Computed values

Crystal; Case; Functional; Remark; Mean ICOHP of the intact back bonds to O, W before the modification (surface W bonded to 1 F of the added atoms) [eV]; Mean ICOHP of the intact back bonds to O, W after the modification (surface W bonded to 1 F of the added atoms) [eV]
slab of W(110) with preadsorbed O (0.50 ML, 2×1 pattern, threefold hollow positions) and 21.2 F atoms subsequently adsorbed per nm²; surface unit cell of 1.13 nm²; r2SCAN+rVV10; "a rebuilt layer, which a real surface needn't reach; from a provisional projection"; -2.60; -2.64